Computed values

InYN2 (110) surface (space group P4/mmm, tetragonal), 9.5 Å slab by GGA-PBEsol => mean distance to the nearest neighbour 2.311 Å, distance between the film's outermost nuclei 7.174 Å, shortest distance between two atoms 2.273 Å
L11 NiCu (space group R-3m), (11-20) surface, 4.9 Å film by GGA-PBEsol => mean distance to the nearest neighbour 2.393 Å, distance between the film's outermost nuclei 3.648 Å, shortest distance between two atoms 2.369 Å